Formula; Space group; Case; Method; Remark; Volume [Å³ per atom]
HfZrSi2O8; I-4m2; -; DFT (r2SCAN); -; 10.9
AlB3N4; C2/m; -1% biaxial strain in the (001) plane; rVV10; doubtful: the cell may not be fully relaxed; 9.1
Mg2SnSiN4; I-4; -3% biaxial strain in the (001) plane; DFT-PBEsol; -; 11.9
Ga3AlN2Sb2; Pmm2; -; PET-OMAD-S (machine-learned potential); -; 18.4